half-Heusler ZrCoBi by MACE-MPA-0 (machine-learned potential) => formation energy per atom -0.41 eV per atom
PtCu3 (space group Pm-3m) by r2SCAN meta-GGA => density of states within about 0.2 eV of the Fermi energy 0.393 states/eV per atom, average Fermi velocity 5.824 10⁵ m/s
In2AlGaO6 (space group R3), at 3 GPa by DFT (PBEsol) => directional harmonic mean hole mass ⟨1/m_h*⟩⁻¹ 1.654 mₑ
ZrGe2SiO8 (space group Pmmm) by rigid-ion Morse (force field) => cell volume per atom 10.1 Å³ per atom